Calculated properties

hybrid DFT (HSE06) predicts that a silicon vacancy close to the interface between a SiO2 overlayer and 4H-SiC(1-100) (0.2 Å into the 4H-SiC from interface 2, at a site bonded to 3 C + 1 O) (remark: one site in one model; shallow levels aren't counted; the defect moves or rebonds away from this site) has an equilibrium charge state for E_F = E_VBM of 4H-SiC of 2 e and a thermodynamically stable charge state with the Fermi level at the 4H-SiC CBM of -2 e.

HISS gives an O vacancy with added N near the interface of Al2O3 on 4H-SiC(0001) (0.8 Å into the amorphous Al2O3 from interface 1, the Si face, (0001), of 4H-SiC against Al2O3) (remark: one site in one model; shallow levels aren't counted; includes a wider rearrangement of the stack) an equilibrium charge state for E_F = E_VBM of 4H-SiC of 0.00 e and a thermodynamically stable charge state with the Fermi level at the 4H-SiC CBM of -1 e.